DFT results

formula; space group; functional; remark; lattice thermal conductivity anisotropy ratio κ_max/κ_min at 300 K (BTE, r2SCAN); minimum over directions of the lattice thermal conductivity κl at 300 K from r2SCAN Boltzmann transport [W/m-K]; directionally averaged lattice thermal conductivity κL at 300 K from the r2SCAN phonon BTE [W/m-K]
Dy5Ru2Te2; Cmce; Boltzmann equation in r2SCAN; "without scattering by electrons; metallic, and in good metals electrons carry most of the heat; the lattice part leaves out scattering by electrons, so may be too high"; 1.29; 0.48; 0.56
Y2FeCrO6; P2_1/c; Boltzmann equation in r2SCAN; without scattering by spins; 1.13; 5.70; 6.03